First-principles data

Calculations on Al(CH₃)₂Cl* on Al/Ru-terminated RuAl(110) with RPBE//rev-vdW-DF2 (remark: the same calculation in rev-vdW-DF2 missed its lab check on binding energies; some starts fell apart, so it may be short-lived) yield a harmonic free energy of adsorption at 10 Pa (200 °C) of 0.53 eV, a harmonic free energy of adsorption at 10 Pa (300 °C) of 0.80 eV and a harmonic free energy of adsorption at 10 Pa (400 °C) of 1.07 eV.